DFT results

r2SCAN+rVV10 predicts that SrAu2SnS4 in I222 has a net magnetization of 0.0 μ_B/atom.